Computed values

compound; symmetry; case; theory; remark; result
Mg2AuAg; P4/mmm; Cd substituting for Mg, 1 in 16; r2SCAN meta-GGA; -; DOS near EF (about ±0.4 eV) 0.270 states/eV per atom
KLaFe2O6; P4/mmm; neutral O vacancy defect (VO) (site 2 of 3), pure-element reservoirs, 40-atom supercell; r2SCAN meta-GGA; -; E_form 1.51 eV
Sr5Al5Sn; P-6m2; neutral B interstitial (B_i), pure-element reservoirs, 44-atom supercell; DFT (PBEsol); -; E_form 1.84 eV
BaLaPd2As2; P-3m1; neutral Ba vacancy, 24-atom cell, from the pure elements; r2SCAN meta-GGA; -; E_form 4.36 eV
CaYAuSn; F-43m; (110) surface, slab thickness = 5.2 Å; HISS+SOC; -; E_vac − E_CBM 3.01 eV
Ti2Ir; I4/mmm; -; DFT-LDA; -; DOS near EF (about ±0.4 eV) 0.568 states/eV per atom
Mo2CSi; P-6m2; neutral H interstitial, 36-atom cell; r2SCAN+SOC; -; DOS near EF (about ±0.4 eV) 0.410 states/eV per atom
Mg7In; Fm-3m; Ga-on-In substitution (GaIn), 1-in-8 replacement; BEEF-vdW; doubtful; DOS near EF (about ±0.4 eV) 0.422 states/eV per atom